Calculated properties

## Ge2SbAlTe5 (space group P3m1), Sn substituting for Al, 1 in 4
MACE-MPA-0 (machine-learned potential) results
remark: doubtful: it includes the strain energy of another functional's geometry
substitutional energy: 0.3 eV

## rhombohedral CdCl$_2$ (cadmium dichloride) (space group R-3m), two-dimensional structure, 2L
LDA results
E$_{vac}$ − E$_{CBM}$: 4.7 eV